Compound & Space group & Case & expt. & Functional & Remark & Result \\
\hline
BaCl$_{2}$ & P$\bar{6}$2m, hexagonal & - & - & r²SCAN+rVV10 & without LO-TO splitting & ω$_{max}$(Γ) 227 1/cm \\
CsSrPSeS3 & Pnma & - & - & r²SCAN+rVV10 & - & formation energy per atom -1.4 eV atom⁻¹ \\
Cs2Mo3As3 & P-6m2 & - & - & PBEsol & - & PBEsol orientation-averaged coefficient of linear thermal expansion α at 300 K in the full quasiharmonic approximation 20.4 ppm/K; magnitude ratio of negative to positive mode contributions to the CTE at 300 K (PBEsol) 0.0 %; PBEsol adiabatic pressure derivative of temperature (∂T/∂p)_S at 300 K 11.0 K/GPa \\
Al$_{2}$IrLi$_{3}$ & P$\bar{3}$m1, trigonal & - & - & r2SCAN & - & calculated E$_{g}$ 0.0 eV \\
MoSeS & P-3m1 & temperature: 300, bands: hse06, carriers: holes, doping: 19 & - & AMSET (r²SCAN's bands fitted to HSE06's, with spin-orbit coupling) & - & hole POP scattering rate at 300 K (undoped crystal) 1.7 per ps; Seebeck coefficient calculated with AMSET at 300 K and a hole concentration of 10¹⁹ cm⁻³ 324 uV/K \\
MoHf$_{2}$Li$_{10}$N$_{8}$ & P2$_{1}$/m, monoclinic & - & - & r²SCAN, averaged at 300 K & - & mean hole effective mass m$_{h}$* 0.72 m₀ \\
PaO(IO4) & P21 & - & - & r2SCAN & - & optical dielectric constant 5.32; lowest zone-centre optical mode frequency 54 1/cm; highest optical phonon frequency for q → 0 including the nonanalytic term 802 1/cm; average frequency ω$_{avg}$ of the polar lattice vibrations 112 1/cm; ionic dielectric constant ε$_{ion}$ 34.0 \\
Pb$_{2}$TiZr$_{3}$C$_{2}$ & P3m1, trigonal & - & - & r2SCAN & - & net magnetization 0.0 μB/atom \\
RbBF4 & I41/amd & - & - & r2SCAN & - & static ε$_{r}$ 5 \\
TiNa$_{2}$O$_{2}$S & C2/c, monoclinic & - & - & HSE06 & - & static ε$_{r}$ 11 \\
Ge2TeS & Cm & - & - & r2SCAN & - & calculated Kane parameter E$_{p}$ for the transition across the lowest direct bandgap 1.80 eV \\
alpha-GeTe & R3m & - & electronic permittivity = 36 (295 K) & r²SCAN with independent particles and optB86b-vdW's gap & - & high-frequency dielectric constant ε$_{∞}$ in the independent-particle approximation 40.12; polarization-dependent absorption edge shift 0.16 eV \\